Calculations on C10H9NO3 (P-1, No. 2) with r2SCAN+rVV10 yield an electric field gradient (EFG) V_zz at nitrogen nuclei of -7.43 ×10²¹ V/m², a N quadrupolar asymmetry parameter η_Q of 0.43, a size of the N NMR quadrupolar coupling C_Q of 3.67 MHz and a highest N NQR frequency of 3.15 MHz. With DFT-r2SCAN, we obtain for cubic MgNaF3 an electric field gradient (EFG) V_zz at sodium nuclei of 0.00 ×10²¹ V/m², an electric field gradient (EFG) V_zz at magnesium nuclei of 0.00 ×10²¹ V/m², an electric field gradient (EFG) V_zz at fluorine nuclei of 2.91 ×10²¹ V/m² and a F quadrupolar asymmetry parameter η_Q of 0.00. With DFT-r2SCAN, we obtain for InSrLiO3 (P2_1/m, No. 11) an electric field gradient (EFG) V_zz at lithium nuclei of 0.058 ×10²¹ V/m², a Li quadrupolar asymmetry parameter η_Q of 0.65, a size of the Li NMR quadrupolar coupling C_Q of 0.056 MHz, a highest Li NQR frequency of 0.030 MHz, an electric field gradient (EFG) V_zz at strontium nuclei of -5.10 ×10²¹ V/m² and a Sr quadrupolar asymmetry parameter η_Q of 0.06. With r2SCAN+rVV10, we obtain for C8H10Br2N6O2Zn (P-1) an electric field gradient (EFG) V_zz at zinc nuclei of 3.52 ×10²¹ V/m², a Zn quadrupolar asymmetry parameter η_Q of 0.45, a size of the Zn NMR quadrupolar coupling C_Q of 10.4 MHz and a highest Zn NQR frequency of 3.00 MHz. Calculations on CuCaTlCl4 (P2_1/m, No. 11) with r2SCAN+rVV10 yield an electric field gradient (EFG) V_zz at copper nuclei of 2.73 ×10²¹ V/m², a Cu quadrupolar asymmetry parameter η_Q of 0.42, a size of the Cu NMR quadrupolar coupling C_Q of 14.5 MHz and a highest Cu NQR frequency of 7.49 MHz. Calculations on ZrTaB2 (Amm2) with DFT-r2SCAN yield an electric field gradient (EFG) V_zz at zirconium nuclei of -2.74 ×10²¹ V/m², a Zr quadrupolar asymmetry parameter η_Q of 0.33, a size of the Zr NMR quadrupolar coupling C_Q of 11.6 MHz, a highest Zr NQR frequency of 3.42 MHz, an electric field gradient (EFG) V_zz at tantalum nuclei of -12.0 ×10²¹ V/m² and a Ta quadrupolar asymmetry parameter η_Q of 0.02. Calculations on YPaN2Se (I4mm) with DFT-r2SCAN yield an electric field gradient (EFG) V_zz at yttrium nuclei of 6.41 ×10²¹ V/m², an Y quadrupolar asymmetry parameter η_Q of 0.00, an electric field gradient (EFG) V_zz at protactinium nuclei of 52.9 ×10²¹ V/m², a Pa quadrupolar asymmetry parameter η_Q of 0.00, an electric field gradient (EFG) V_zz at nitrogen nuclei of 1.23 ×10²¹ V/m² and a N quadrupolar asymmetry parameter η_Q of 0.61. Calculations on Sn3Mg2O8 (P6_3mc, No. 186) with DFT-r2SCAN yield an electric field gradient (EFG) V_zz at tin nuclei of 10.6 ×10²¹ V/m² and a Sn quadrupolar asymmetry parameter η_Q of 0.26. Calculations on GaNiS2 (P-4m2, No. 115) with DFT-r2SCAN yield an electric field gradient (EFG) V_zz at nickel nuclei of 5.23 ×10²¹ V/m², a Ni quadrupolar asymmetry parameter η_Q of 0.12, a size of the Ni NMR quadrupolar coupling C_Q of 20.5 MHz, a highest Ni NQR frequency of 10.3 MHz, an electric field gradient (EFG) V_zz at gallium nuclei of -0.75 ×10²¹ V/m² and a Ga quadrupolar asymmetry parameter η_Q of 0.04. With DFT-r2SCAN, we obtain for Ti4CAs2 (Pbam, No. 55) an electric field gradient (EFG) V_zz at carbon nuclei of -1.37 ×10²¹ V/m², a C quadrupolar asymmetry parameter η_Q of 0.21, an electric field gradient (EFG) V_zz at arsenic nuclei of 6.10 ×10²¹ V/m², an As quadrupolar asymmetry parameter η_Q of 0.09, a size of the As NMR quadrupolar coupling C_Q of 45.9 MHz and a highest As NQR frequency of 23.0 MHz. With DFT-r2SCAN, we obtain for NbB3 (C2/c, No. 15) an electric field gradient (EFG) V_zz at niobium nuclei of 0.55 ×10²¹ V/m², a Nb quadrupolar asymmetry parameter η_Q of 0.79, a size of the Nb NMR quadrupolar coupling C_Q of 4.25 MHz and a highest Nb NQR frequency of 0.672 MHz. Calculations on SnSr2BaSe4 (Imma, No. 74) with r2SCAN+rVV10 yield an electric field gradient (EFG) V_zz at barium nuclei of -1.18 ×10²¹ V/m², a Ba quadrupolar asymmetry parameter η_Q of 0.99, a size of the Ba NMR quadrupolar coupling C_Q of 6.75 MHz, a highest Ba NQR frequency of 3.89 MHz, an electric field gradient (EFG) V_zz at tin nuclei of -0.44 ×10²¹ V/m² and a Sn quadrupolar asymmetry parameter η_Q of 0.57. With DFT-r2SCAN, we obtain for LaScPd4 (Cmcm) an electric field gradient (EFG) V_zz at lanthanum nuclei of -12.7 ×10²¹ V/m², a La quadrupolar asymmetry parameter η_Q of 0.40, a size of the La NMR quadrupolar coupling C_Q of 63.3 MHz, a highest La NQR frequency of 13.3 MHz, an electric field gradient (EFG) V_zz at scandium nuclei of -0.57 ×10²¹ V/m² and a Sc quadrupolar asymmetry parameter η_Q of 0.97. Calculations on InBaKBr6 (P-31c, No. 163) with r2SCAN+rVV10 yield an electric field gradient (EFG) V_zz at potassium nuclei of 0.45 ×10²¹ V/m², a K quadrupolar asymmetry parameter η_Q of 0.00, a size of the K NMR quadrupolar coupling C_Q of 0.656 MHz, a highest K NQR frequency of 0.328 MHz, an electric field gradient (EFG) V_zz at barium nuclei of 6.47 ×10²¹ V/m² and a Ba quadrupolar asymmetry parameter η_Q of 0.00. Calculations on Ba2Cu3AlGe4 (P-4m2) with DFT-r2SCAN yield an electric field gradient (EFG) V_zz at barium nuclei of 4.13 ×10²¹ V/m², a Ba quadrupolar asymmetry parameter η_Q of 0.81, a size of the Ba NMR quadrupolar coupling C_Q of 23.6 MHz, a highest Ba NQR frequency of 13.0 MHz, an electric field gradient (EFG) V_zz at aluminum nuclei of -0.97 ×10²¹ V/m² and an Al quadrupolar asymmetry parameter η_Q of 0.00. With r2SCAN+rVV10, we obtain for Mg3Sb2 (R-3c) an electric field gradient (EFG) V_zz at magnesium nuclei of 1.25 ×10²¹ V/m², a Mg quadrupolar asymmetry parameter η_Q of 0.05, a size of the Mg NMR quadrupolar coupling C_Q of 6.03 MHz, a highest Mg NQR frequency of 1.81 MHz, an electric field gradient (EFG) V_zz at antimony nuclei of -0.89 ×10²¹ V/m² and a Sb quadrupolar asymmetry parameter η_Q of 0.00. With r2SCAN+rVV10, we obtain for RbSbH2Cl8 (P-1) an electric field gradient (EFG) V_zz at rubidium nuclei of -4.62 ×10²¹ V/m², a Rb quadrupolar asymmetry parameter η_Q of 0.92, a size of the Rb NMR quadrupolar coupling C_Q of 14.9 MHz, a highest Rb NQR frequency of 8.44 MHz, an electric field gradient (EFG) V_zz at antimony nuclei of 2.24 ×10²¹ V/m² and a Sb quadrupolar asymmetry parameter η_Q of 0.72. Calculations on La3N2Se (Cmcm) with DFT-r2SCAN yield an electric field gradient (EFG) V_zz at selenium nuclei of 7.67 ×10²¹ V/m² and a Se quadrupolar asymmetry parameter η_Q of 0.35. With r2SCAN+U, we obtain for MgCo5P8O28 (P-1, No. 2) an electric field gradient (EFG) V_zz at magnesium nuclei of 5.38 ×10²¹ V/m², a Mg quadrupolar asymmetry parameter η_Q of 0.21, a size of the Mg NMR quadrupolar coupling C_Q of 25.9 MHz and a highest Mg NQR frequency of 7.69 MHz. With DFT-r2SCAN, we obtain for GaMn2N (C2/m, No. 12) an electric field gradient (EFG) V_zz at manganese nuclei of 1.19 ×10²¹ V/m², a Mn quadrupolar asymmetry parameter η_Q of 0.03, a size of the Mn NMR quadrupolar coupling C_Q of 9.51 MHz, a highest Mn NQR frequency of 2.85 MHz, an electric field gradient (EFG) V_zz at gallium nuclei of -11.3 ×10²¹ V/m² and a Ga quadrupolar asymmetry parameter η_Q of 0.16. With DFT-r2SCAN, we obtain for Pd12Al3Bi (P4/mmm) an electric field gradient (EFG) V_zz at bismuth nuclei of 13.0 ×10²¹ V/m², a Bi quadrupolar asymmetry parameter η_Q of 0.00, a size of the Bi NMR quadrupolar coupling C_Q of 133 MHz and a highest Bi NQR frequency of 22.1 MHz. Calculations on RuMnY (Imma, No. 74) with DFT-r2SCAN yield an electric field gradient (EFG) V_zz at yttrium nuclei of -0.75 ×10²¹ V/m², an Y quadrupolar asymmetry parameter η_Q of 0.17, an electric field gradient (EFG) V_zz at manganese nuclei of -5.50 ×10²¹ V/m², a Mn quadrupolar asymmetry parameter η_Q of 0.40, a size of the Mn NMR quadrupolar coupling C_Q of 43.9 MHz and a highest Mn NQR frequency of 12.8 MHz. Calculations on Au6SrSi (R-3m, No. 166) with DFT-r2SCAN yield an electric field gradient (EFG) V_zz at strontium nuclei of -3.73 ×10²¹ V/m², a Sr quadrupolar asymmetry parameter η_Q of 0.00, a size of the Sr NMR quadrupolar coupling C_Q of 27.5 MHz, a highest Sr NQR frequency of 4.58 MHz, an electric field gradient (EFG) V_zz at silicon nuclei of 4.81 ×10²¹ V/m² and a Si quadrupolar asymmetry parameter η_Q of 0.00. With r2SCAN+U, we obtain for NbNi4Cu3O12 (Im-3, No. 204) an electric field gradient (EFG) V_zz at copper nuclei of -8.34 ×10²¹ V/m², a Cu quadrupolar asymmetry parameter η_Q of 0.78, a size of the Cu NMR quadrupolar coupling C_Q of 44.3 MHz, a highest Cu NQR frequency of 24.3 MHz, an electric field gradient (EFG) V_zz at nickel nuclei of -0.58 ×10²¹ V/m² and a Ni quadrupolar asymmetry parameter η_Q of 0.00. Calculations on CuCo5Sc6 (Immm, No. 71) with DFT-r2SCAN yield an electric field gradient (EFG) V_zz at copper nuclei of 0.20 ×10²¹ V/m², a Cu quadrupolar asymmetry parameter η_Q of 0.53, a size of the Cu NMR quadrupolar coupling C_Q of 1.06 MHz and a highest Cu NQR frequency of 0.557 MHz. With r2SCAN+rVV10, we obtain for PbSrLi2Cl6 (R3, No. 146) an electric field gradient (EFG) V_zz at strontium nuclei of 3.32 ×10²¹ V/m², a Sr quadrupolar asymmetry parameter η_Q of 0.00, a size of the Sr NMR quadrupolar coupling C_Q of 24.5 MHz, a highest Sr NQR frequency of 4.08 MHz, an electric field gradient (EFG) V_zz at lead nuclei of 4.45 ×10²¹ V/m² and a Pb quadrupolar asymmetry parameter η_Q of 0.00. Calculations on MnAgCsTe3 (P2_1/m, No. 11) with r2SCAN+rVV10 yield an electric field gradient (EFG) V_zz at cesium nuclei of 6.52 ×10²¹ V/m², a Cs quadrupolar asymmetry parameter η_Q of 0.54, a size of the Cs NMR quadrupolar coupling C_Q of 0.541 MHz, a highest Cs NQR frequency of 0.112 MHz, an electric field gradient (EFG) V_zz at silver nuclei of -1.69 ×10²¹ V/m² and an Ag quadrupolar asymmetry parameter η_Q of 0.51. With DFT-r2SCAN, we obtain for Al4Ag2Y3 (C2/m, No. 12) an electric field gradient (EFG) V_zz at silver nuclei of 13.2 ×10²¹ V/m² and an Ag quadrupolar asymmetry parameter η_Q of 0.16. Calculations on VNiTe5 (Cmcm, No. 63) with r2SCAN+rVV10 yield an electric field gradient (EFG) V_zz at nickel nuclei of -1.13 ×10²¹ V/m², a Ni quadrupolar asymmetry parameter η_Q of 0.58, a size of the Ni NMR quadrupolar coupling C_Q of 4.44 MHz, a highest Ni NQR frequency of 2.34 MHz, an electric field gradient (EFG) V_zz at vanadium nuclei of 0.81 ×10²¹ V/m² and a V quadrupolar asymmetry parameter η_Q of 0.84. With r2SCAN+rVV10, we obtain for ScAuCaTe3 (P2_1/m, No. 11) an electric field gradient (EFG) V_zz at calcium nuclei of -1.09 ×10²¹ V/m², a Ca quadrupolar asymmetry parameter η_Q of 0.80, a size of the Ca NMR quadrupolar coupling C_Q of 1.07 MHz, a highest Ca NQR frequency of 0.214 MHz, an electric field gradient (EFG) V_zz at scandium nuclei of 0.94 ×10²¹ V/m² and a Sc quadrupolar asymmetry parameter η_Q of 0.96. With DFT-r2SCAN, we obtain for NbTaO2N2 (C2/m, No. 12) an electric field gradient (EFG) V_zz at tantalum nuclei of -8.90 ×10²¹ V/m², a Ta quadrupolar asymmetry parameter η_Q of 0.68, a size of the Ta NMR quadrupolar coupling C_Q of 682 MHz, a highest Ta NQR frequency of 139 MHz, an electric field gradient (EFG) V_zz at niobium nuclei of 6.40 ×10²¹ V/m² and a Nb quadrupolar asymmetry parameter η_Q of 0.26. Calculations on ZrMg6Ca (P-6m2, No. 187) with DFT-r2SCAN yield an electric field gradient (EFG) V_zz at calcium nuclei of 0.32 ×10²¹ V/m², a Ca quadrupolar asymmetry parameter η_Q of 0.00, a size of the Ca NMR quadrupolar coupling C_Q of 0.313 MHz, a highest Ca NQR frequency of 0.067 MHz, an electric field gradient (EFG) V_zz at zirconium nuclei of 6.12 ×10²¹ V/m² and a Zr quadrupolar asymmetry parameter η_Q of 0.00.